Simulation summary

According to r2SCAN+rVV10//rev-vdW-DF2, C2H5-precovered Ru(0001) (4.9 C2H5 per nm²) with adsorbed RuCl4 (surface cell area 1.02 nm²) (remark: the same calculation in rev-vdW-DF2 missed its lab check on clean surfaces; the layer rearranges into a higher form than its reference, and a lower one may exist; it may split as it lands; the layer has a lower arrangement that the search missed; the search may have missed a lower arrangement of the layer; may be bound too weakly, as this method favours another spin) has a change in adsorption energy from the clean surface (positive if weaker) of 1.97 eV.
According to r2SCAN+rVV10//rev-vdW-DF2, H2O on Ir(111) with 1.9 hfac nm⁻² preadsorbed (1.61 nm² cell, hfac: hexafluoroacetylacetonate) (remark: the same calculation in rev-vdW-DF2 missed its lab check on clean surfaces; the layer rearranges into a higher form than its reference, and a lower one may exist; the clean surface's cell may differ in width) has a change in adsorption energy from the clean surface (positive if weaker) of -0.49 eV.
According to r2SCAN+rVV10//rev-vdW-DF2, Mo(C6H6) on O-precovered Mo(110) (11.4 O/nm²) (surface cell area 1.75 nm²) (remark: the same calculation in rev-vdW-DF2 missed its lab check on clean surfaces; the layer rearranges into a higher form than its reference, and a lower one may exist; an adsorbate's ring lies on the surface, and has nearly left its metal; the layer has a lower arrangement that the search missed; the clean surface was searched harder than the layer; the clean surface's cell may differ in width; it binds differently on the clean surface) has a change in adsorption energy from the clean surface (positive if weaker) of 1.15 eV.
At the rev-vdW-DF2 level, RhH(PF3)4 on H-precovered Rh(111) (7.6 H/nm²) (surface cell area 1.57 nm²) (remark: this method missed its lab check on clean surfaces; it binds differently on the clean surface) shows a change in adsorption energy from the clean surface (positive if weaker) of -0.26 eV.
According to rev-vdW-DF2, H2 adsorbed on Si-terminated Mo3Si(110) precovered with 14.8 Si per nm² (1.35 nm² cell) (remark: this method missed its lab check on clean surfaces; the layer has a lower arrangement that the search missed; it binds differently on the clean surface) has a change in adsorption energy from the clean surface (positive if weaker) of 0.30 eV.